With harmonic transition-state theory on optB88-vdW//rev-vdW-DF2, we obtain for CH3CH2OH(ads) → CH3CHOH(ads) + H(ads) on Ir(111) at a PF3 precoverage of 2.9 nm⁻² (1.03 nm² cell) (remark: the same calculation in rev-vdW-DF2 missed its lab check on clean surfaces' barriers) a log10 of the forward rate constant in s⁻¹ (200 °C) of 6.4, a log10 of the forward rate constant in s⁻¹ (300 °C) of 7.6, a log10 of the forward rate constant in s⁻¹ (400 °C) of 8.4 and a log10 of the backward rate constant in s⁻¹ (300 °C, per site at unit coverages) of 5.7. Calculations on the reaction Ru(dmpd)2* → Ru(CH3C(CH2)CHC(CH2)CH2)(dmpd)* + H* on Ru(10-15) precovered with 11.8 H per nm² (1.69 nm² cell, dmpd: 2,4-dimethylpentadienyl) with harmonic transition-state theory on optB88-vdW//rev-vdW-DF2 (remark: the same calculation in rev-vdW-DF2 missed its lab check on clean surfaces' barriers; an adsorbed state may be short-lived; may be too fast, as any rise to the separated fragments isn't counted) yield a log10 of the forward rate constant in s⁻¹ (200 °C) of 5.1, a log10 of the forward rate constant in s⁻¹ (300 °C) of 6.4 and a log10 of the forward rate constant in s⁻¹ (400 °C) of 7.4. With harmonic transition-state theory on optB88-vdW//rev-vdW-DF2, we obtain for the reaction Rh(acac)(CO)2* → Rh(acac)(CO)* + CO* on Rh(111) precovered with 7.6 CO per nm² (1.57 nm² cell, acac: acetylacetonate) (remark: the same calculation in rev-vdW-DF2 missed its lab check on clean surfaces' barriers; may be too fast, as any rise to the separated fragments isn't counted) a log10 of the forward rate constant in s⁻¹ (200 °C) of 10.1, a log10 of the forward rate constant in s⁻¹ (300 °C) of 10.7, a log10 of the forward rate constant in s⁻¹ (400 °C) of 11.1 and a log10 of the reaction probability per collision from the gas (300 °C, if the layer doesn't block it) of 0.0. With harmonic transition-state theory on rev-vdW-DF2, we obtain for SiH3Cl(ads) → SiH2Cl(ads) + H(ads) over Cp-precovered (1.9 per nm²) Co/Si-terminated CoSi(100) (1.56 nm² cell) (remark: this method missed its lab check on clean surfaces' barriers; it may split as it lands) a log10 of the forward rate constant in s⁻¹ (200 °C) of 9.0, a log10 of the forward rate constant in s⁻¹ (300 °C) of 9.8 and a log10 of the forward rate constant in s⁻¹ (400 °C) of 10.4. With harmonic transition-state theory on optB88-vdW//rev-vdW-DF2, we obtain for the reaction Co(acac)3* → Co(acac)2* + acac* on Si-terminated CoSi2(111) precovered with 5.4 Cl per nm² (1.49 nm² cell, acac: acetylacetonate) (remark: the same calculation in rev-vdW-DF2 missed its lab check on clean surfaces' barriers; the barrier may be far too high, as the path may not begin at the reactant's lowest pose; a lower path may have been missed; DFT didn't follow the whole path; may be too fast, as any rise to the separated fragments isn't counted) a log10 of the forward rate constant in s⁻¹ (200 °C) of 5.4, a log10 of the forward rate constant in s⁻¹ (300 °C) of 6.9, a log10 of the forward rate constant in s⁻¹ (400 °C) of 8.0 and a log10 of the reaction probability per collision from the gas (300 °C, if the layer doesn't block it) of -2.4. With harmonic transition-state theory on rev-vdW-DF2, we obtain for Si2Cl6* dissociation to SiCl2SiCl3* and Cl* on CH3-precovered (8.8 nm⁻²), Si-terminated C54-TiSi2(111) (1.36 nm² cell) (remark: this method missed its lab check on clean surfaces' barriers; the surface itself rearranges; may include a further rebuilding of the surface; the barrier may be too low, as DFT didn't follow the whole path; may be too fast, as any rise to the separated fragments isn't counted) a log10 of the forward rate constant in s⁻¹ (200 °C) of -2.8, a log10 of the forward rate constant in s⁻¹ (300 °C) of -0.1, a log10 of the forward rate constant in s⁻¹ (400 °C) of 1.8 and a log10 of the reaction probability per collision from the gas (300 °C, if the layer doesn't block it) of -13.7. With harmonic transition-state theory on RPBE//rev-vdW-DF2, we obtain for the reaction Hf(NH2)(Cp)* + H* → Hf(NH2)* + CpH* on Hf/N-terminated HfN(100) (remark: close to its periodic image, so may depend on the cell's size; a lower minimum lies just before the saddle; only an estimate, as no saddle converged) a log10 of the forward rate constant in s⁻¹ (200 °C, per site at unit coverages) of -11.3, a log10 of the forward rate constant in s⁻¹ (300 °C, per site at unit coverages) of -7.2 and a log10 of the forward rate constant in s⁻¹ (400 °C, per site at unit coverages) of -4.2. With harmonic transition-state theory on rev-vdW-DF2, we obtain for the reaction Al(CH3CH(CH2)CH3)2(acac)* → Al(CH3CH(CH2)CH3)(acac)* + CH3CH(CH2)CH3* on Al/Ru-terminated RuAl(110) (acac: acetylacetonate) (remark: this method missed its lab check on barriers) a log10 of the forward rate constant in s⁻¹ (200 °C) of 5.3, a log10 of the forward rate constant in s⁻¹ (300 °C) of 6.6, a log10 of the forward rate constant in s⁻¹ (400 °C) of 7.5, a log10 of the backward rate constant in s⁻¹ (300 °C, per site at unit coverages) of 0.5 and a log10 of the reaction probability per collision from the gas (300 °C) of 0.0.